Simulation summary

| Crystal | Symmetry | Theory | Remark | net spin moment [μB per atom] | measured |
|---|---|---|---|---|---|
| Ga7PdLa2 | P4mm | r²SCAN | - | 0.0 | - |
| SnCd7Mg8Te8Se8 | P1 | HSEsol | - | 0.0 | - |
| PdCa3As2 | Pnma | r2SCAN+rVV10 | - | 0.0 | - |
| Cs16PbHg7I8Br24 | Cm | HSEsol | - | 0.0 | - |
| cheremnykhite (V2Zn3Pb3TeO14) | - | r²SCAN | - | 0.0 | - |
| tetragonal spinel magnesium manganese(III) oxide | - | r2SCAN+U | - | 0.0 | MgMn2O4 (phase not stated): saturation moment per atom 0.029 μB (4.2 K, approximate) |
| Ca5ZnO6 | C2 | r2SCAN+rVV10 | - | 0.0 | - |
| palladium(II) selenate (PdSeO4) | C2/c | r2SCAN+rVV10 | - | 0.0 | - |
| PdAg24P7Te32 | P1 | r2SCAN+rVV10 | - | 0.0 | - |
| Sr2ZnS3 | Pnma | r²SCAN | - | 0.0 | - |
| V2FeSe5 | P-1 | r2SCAN+rVV10 | the magnetic order is undecided | 0.3 | - |
| BiAu2Sr2 | P4/mbm | r2SCAN+rVV10 | - | 0.0 | - |